{"formula": "WTaSe3S", "sg": "Pm", "case": "(001) biaxial strain, ε = -0.75%", "xc": "r²SCAN+D3(BJ)", "longest Ta bond length in the first coordination shell [Å]": 2.567, "strain component in the direction normal to (001) [%]": 0.272}
{"formula": "TaPtSe3Te", "sg": "Cm", "case": "-1.2% biaxial strain in the (100) plane", "xc": "r²SCAN+D3(BJ)", "longest Ta bond length in the first coordination shell [Å]": 3.032, "strain component in the direction normal to (100) [%]": 1.251}
{"formula": "monoclinic indium tantalate", "case": "under uniaxial strain of -1% in the [010] direction", "xc": "DFT (r2SCAN)", "longest Ta bond length in the first coordination shell [Å]": 2.125, "mean ε_trans [%]": 0.319}
{"formula": "Li3TaO4", "sg": "C2/m", "case": "-3% biaxial strain in the (001) plane", "xc": "DFT (PBEsol)", "longest Ta bond length in the first coordination shell [Å]": 2.005, "strain component in the direction normal to (001) [%]": 1.550}
{"formula": "CrB-type tantalum monoboride", "case": "under uniaxial strain of -0.75% in the [001] direction", "xc": "DFT (r2SCAN)", "longest Ta bond length in the first coordination shell [Å]": 2.567, "mean ε_trans [%]": 0.182}
{"formula": "ordered Ta0.5Nb0.5P", "sg": "Pmm2", "case": "(010) biaxial strain, ε = +0.75%", "xc": "DFT (r2SCAN)", "longest Ta bond length in the first coordination shell [Å]": 2.546, "strain component in the direction normal to (010) [%]": -0.590}
{"formula": "Mo3TaTi2", "sg": "Cmmm", "case": "under uniaxial strain of +2% in the [100] direction", "xc": "DFT (r2SCAN)", "longest Ta bond length in the first coordination shell [Å]": 2.805, "mean ε_trans [%]": -0.891}
{"formula": "B-tantalum pentoxide", "case": "pressurized to 9 GPa", "xc": "DFT (r2SCAN)", "longest Ta bond length in the first coordination shell [Å]": 2.130, "volumetric change [%]": -6.049}
{"formula": "TaW2Mo", "sg": "Immm", "xc": "DFT (r2SCAN)", "longest Ta bond length in the first coordination shell [Å]": 2.804}
{"formula": "Ni5Ta", "sg": "Cmmm", "case": "(001) biaxial strain, ε = -1.5%", "xc": "DFT (r2SCAN)", "longest Ta bond length in the first coordination shell [Å]": 2.563, "strain component in the direction normal to (001) [%]": 1.740}
{"formula": "Pd5Ta", "sg": "Cmmm", "case": "(010) biaxial strain, ε = +0.8%", "xc": "DFT (r2SCAN)", "longest Ta bond length in the first coordination shell [Å]": 2.820, "strain component in the direction normal to (010) [%]": -0.938}
{"formula": "V3Ta2", "sg": "Fmmm", "case": "pressurized to 8 GPa", "xc": "DFT (r2SCAN)", "longest Ta bond length in the first coordination shell [Å]": 3.305, "volumetric change [%]": -3.774}
{"formula": "TaSi", "sg": "Pnma", "case": "under uniaxial strain of -1% in the [001] direction", "xc": "DFT (r2SCAN)", "longest Ta bond length in the first coordination shell [Å]": 2.680, "mean ε_trans [%]": 0.319}
{"formula": "NbTaHfC2", "sg": "Imm2", "case": "(001) biaxial strain, ε = -2%", "xc": "DFT (r2SCAN)", "longest Ta bond length in the first coordination shell [Å]": 2.173, "strain component in the direction normal to (001) [%]": 1.330}
{"formula": "Ta2YLaO8", "sg": "P2", "case": "(001) biaxial strain, ε = +2.4%", "xc": "DFT (r2SCAN)", "longest Ta bond length in the first coordination shell [Å]": 2.220, "strain component in the direction normal to (001) [%]": -1.700}
{"formula": "PtTa", "sg": "Cmcm", "case": "(010) biaxial strain, ε = -1.5%", "xc": "DFT (r2SCAN)", "longest Ta bond length in the first coordination shell [Å]": 2.849, "strain component in the direction normal to (010) [%]": 1.351}
{"formula": "Al3W3Nb2TaTi3", "sg": "Imm2", "case": "(001) biaxial strain, ε = -1%", "xc": "DFT (r2SCAN)", "longest Ta bond length in the first coordination shell [Å]": 2.770, "strain component in the direction normal to (001) [%]": 1.442}
{"formula": "FeTaO4 (iron(III) tantalate)", "sg": "I-4m2", "case": "(001) biaxial strain, ε = -2.4%", "xc": "hybrid DFT (HSE06)", "longest Ta bond length in the first coordination shell [Å]": 2.009, "strain component in the direction normal to (001) [%]": 3.640}
{"formula": "W3Ta", "sg": "Immm", "case": "(001) biaxial strain, ε = +2%", "xc": "DFT (r2SCAN)", "longest Ta bond length in the first coordination shell [Å]": 2.821, "strain component in the direction normal to (001) [%]": -1.771}
{"formula": "M'-YTaO4", "sg": "P2/c", "case": "-1% biaxial strain in the (010) plane", "xc": "DFT (r2SCAN)", "longest Ta bond length in the first coordination shell [Å]": 2.201, "strain component in the direction normal to (010) [%]": 0.976}
{"formula": "Pd2Ta", "sg": "Immm", "xc": "DFT (r2SCAN)", "longest Ta bond length in the first coordination shell [Å]": 2.876}
{"formula": "AuTa4", "sg": "Fmmm", "case": "(010) biaxial strain, ε = -3%", "xc": "DFT (r2SCAN)", "longest Ta bond length in the first coordination shell [Å]": 3.329, "strain component in the direction normal to (010) [%]": 3.423}